First-principles data

HSE06 gives a (110)-oriented Ag2 Ga1 In1 Se4 surface (I-4, no. 82) (top layer AgGaSe2, then Se, from the bulk band edges) an electron affinity χ of 4.8 eV. r2SCAN predicts that a (012)-oriented Cu1 Lu3 O6 surface (P-1, no. 2) (top layer O, then O and LuO, from the bulk band edges) has an electron affinity χ of 5.7 eV. HSE06 gives Ca_Zr–Ge_Zr in monoclinic zirconium dioxide a charge-state transition level (2-/4-) referenced to the VBM of 4.14 eV and a charge-state transition level (2-/4-) under the CBM of 1.06 eV. r2SCAN gives a neutral F vacancy in BaAlF5 (P212121) (site 4a at 0.11 0.65 0.33, F-rich) an unrelaxed formation energy E_f of 6.99 eV and a ΔM_net of 1 Bohr magnetons. r2SCAN gives Ru at infinite dilution in rock-salt titanium carbide (Fm-3m, no. 225) (remark: it replaces Ti; with a chemical potential of -1.96 eV for the replaced atom) a dissolution energy from the elemental solute of 1.45 eV. r2SCAN predicts that xenotime yttrium phosphate (I41/amd, no. 141) has an energy above the convex hull of 0.0 meV/atom, a cohesive energy (E_coh) of 6.45 eV atom⁻¹ and a density of 4.25 g/cm³. Measurements on it find a density of 4.277 g/cm³ (xenotime, X-ray cell). r2SCAN predicts that a neutral Ca vacancy in Ca4IrO6 (R-3c) (site 6a at 0 0 0.25, Ca-rich) has an unrelaxed formation energy E_f of 6.21 eV and a ΔM_net of 2 Bohr magnetons. r2SCAN gives a (100)-oriented Br3 C1 Eu2 Li1 N2 surface (Fd-3m, no. 227) (top layer half a layer of Br, then Br) an E_CBM − ESS (lowest unoccupied surface state) of 0.17 eV and an isotropic surface stress f (tensile positive) of 0.3 N/m.